Computed values

formula & system & theory & remark & contact density N/A for Al(film)–Al(electrode) pairs [per nm²] & shortest interatomic distance between aluminum in the film and aluminum in the electrode [Å] & average Al(film)–Al(electrode) contact distance [Å] & areal density of contacts between scandium in the film and aluminum in the electrode [per nm²] & closest Sc(film)···Al(electrode) contact [Å] & average Sc–Al contact length (Sc in the film, Al in the electrode) [Å] \\
\hline
short-circuited Al(111)/wurtzite Al$_{0.86}$Sc$_{0.14}$N(0001)/Al(111) capacitor & 8 cation planes thick, ordered alloy with zigzag chains of the minority cation, fcc Al strained to the film, abrupt single-domain model, at the interface the polarization points toward & r2SCAN+rVV10 & not checked against measurements; an electrode reconstructed & 8.2 & 2.73 & 2.79 & 4.9 & 2.97 & 3.04 \\